compound & symmetry & theory & result \\
\hline
MgNbPd$_{2}$ & P4/mmm & DFT (r2SCAN) & field gradient Vzz (Mg) 0.05 ×10²¹ V/m²; field gradient's asymmetry (Mg) 0.00; quadrupole coupling size (Mg) 0.261 MHz; highest NQR line (Mg) 0.078 MHz; field gradient Vzz (Nb) -0.18 ×10²¹ V/m²; field gradient's asymmetry (Nb) 0.00 \\
C$_{10}$H$_{8}$Cl$_{2}$Cu$_{2}$N$_{2}$ & P2$_{1}$/c & r2SCAN+rVV10 & electrons per atom (filled shells, N 2p) 3.2; band centre from the valence band top (filled shells, N 2p) -5.91 eV; electrons per atom (filled shells, H 1s) 0.6; band centre from the valence band top (filled shells, H 1s) -7.27 eV; electrons per atom (filled shells, Cu 3d) 9.8; band centre from the valence band top (filled shells, Cu 3d) -1.04 eV \\
Rb$_{2}$GaBS$_{4}$ & Fddd & r2SCAN+rVV10 & field gradient Vzz (S) -11.1 ×10²¹ V/m²; field gradient's asymmetry (S) 0.72; quadrupole coupling size (S) 18.5 MHz; highest NQR line (S) 10.1 MHz \\
LaBiS & P4/nmm & r2SCAN+rVV10 & quadrupole coupling size (Bi) 910 MHz; highest NQR line (Bi) 152 MHz; field gradient Vzz (S) -3.46 ×10²¹ V/m²; field gradient's asymmetry (S) 0.00; quadrupole coupling size (S) 5.80 MHz; highest NQR line (S) 2.90 MHz \\
HfIrAl & P$\bar{6}$2m & DFT (r2SCAN) & unscreened plasma energy of free electrons 3.76 eV; least unscreened plasma energy over polarisations 2.67 eV; lowest plasmon 18.08 eV; sunlight absorbed by an opaque piece 47 %; daylight through a 10 nm film 20 %; width of hyperbolic range 0.00 eV \\
RbKReBr$_{6}$ & P$\bar{3}$1c & r2SCAN+rVV10 & mean Bader charge (Rb) 0.86 e; mean Bader charge (K) 0.87 e; mean Bader charge (Re) 1.51 e; mean Bader charge (Br) -0.54 e \\
KSrVCl6 & P-31c & hybrid DFT (HSE06) & calculated least direct gap 3.14 eV \\
CsKPbF$_{6}$ & P312 & DFT (r2SCAN) & r2SCAN gap without the coupling 4.63 eV \\